Simulation summary

Compound & Space group & System & Theory & Remark & Result \\
\hline
triclinic CaMgTl$_2$BrCl$_5$ & P1, triclinic & at 2 GPa & r²SCAN & - & lowest optical phonon frequency at Γ (imaginary shown as negative) 30.84 1/cm; mean electronic dielectric constant ε$_∞$ 3.591; isotropically averaged refractive index n(λ → ∞) 1.895 \\
SrZrPt2Zn2 & P-3m1 & - & PET-OMAD-S (machine-learned potential) & - & bulk modulus B 80 GPa \\
post-perovskite CaSnO$_3$ & - & - & GGA-PBEsol & - & total-energy difference E − E_R$\bar{3}$ 23.50 meV per atom \\
orthorhombic Al$_2$NP & Pmc2$_1$, orthorhombic & - & r²SCAN & without LO-TO splitting & highest-frequency Γ mode without LO–TO splitting 673 1/cm \\
BaCuBSe3 & C2/m & at 6 GPa & HSE & - & calculated band gap 1.33 eV \\
trigonal BaIrSiO$_6$ & P312, trigonal & -2% uniaxial strain along [11-20] & vdW-DF-C09 & - & net magnetization 0.14 Bohr magnetons per atom \\
monoclinic PbZnBr$_2$I$_2$ & C2/m, monoclinic & - & MACE-MPA-0+D3(BJ) (machine-learned potential) & - & lowest optical phonon frequency at Γ (imaginary shown as negative) 36.22 1/cm \\
ZnTlAlSeS2Te & P1 & - & HSE & - & calculated band gap 1.66 eV \\
tetragonal Rh$_4$Cu & I4/m, tetragonal & - & HSE & - & V/N 13.2 Å³/atom \\
tetragonal InPS$_4$ & I$\bar{4}$, tetragonal & +1% uniaxial strain along [001] & r²SCAN & - & ⟨ε$_⊥$⟩ -0.476 % \\
ScNi4Ga & Cmmm & - & MACE-MPA-0 (machine-learned potential) & without LO-TO splitting & highest-frequency Γ mode without LO–TO splitting 321 1/cm \\
tetragonal Ba$_2$Ag & I4/mmm, tetragonal & - & HISS & without LO-TO splitting & highest-frequency Γ mode without LO–TO splitting 87 1/cm \\